When diamond:As (Fd-3m host, 3.12% As occupancy of the C sites, 5.5×10²¹ dopants per cm³) (periodic arrangement of neutral dopant atoms, cell size and shape as in the undoped r2SCAN bulk) is calculated with r2SCAN, the mean linear lattice strain if the cell were freed is 2.253 % and the linear lattice strain per dopant density is 4.06 Å³.
We ran r2SCAN on GaAs (F-43m) with Tl on 3.12% of the Ga sites (6.9×10²⁰ cm⁻³) (periodic array of neutral dopants, at the undoped r2SCAN lattice) and found that its mean linear lattice strain if the cell were freed is 0.313 % and its linear lattice strain per dopant density is 4.57 Å³.
We ran r2SCAN on InN (space group P63mc) with 1.39% Sn occupancy of the In sites (4.5×10²⁰ Sn atoms per cm³) (periodic arrangement of neutral dopant atoms, cell size and shape as in the undoped r2SCAN bulk) (remark: not checked against measurements) and found that its mean linear lattice strain if the cell were freed is 0.030 %, its lattice strain along c if the cell were freed is 0.072 %, its lattice strain perpendicular to c if the cell were freed is 0.009 % and its linear lattice strain per dopant density is 0.67 Å³.
We ran r2SCAN on InGaZnO4 (R3m) with Y on 6.25% of the In sites (7.7×10²⁰ cm⁻³) (crystal with Ga and Zn in separate layers, periodic array of neutral dopants, at the undoped r2SCAN lattice) (remark: not checked against measurements) and found that its mean linear lattice strain if the cell were freed is 0.105 %, its lattice strain along c if the cell were freed is -0.128 %, its lattice strain perpendicular to c if the cell were freed is 0.221 %, its linear lattice strain per dopant density is 1.37 Å³ and its calculated change in the band gap from the dopants' lattice strain alone is -0.006 eV.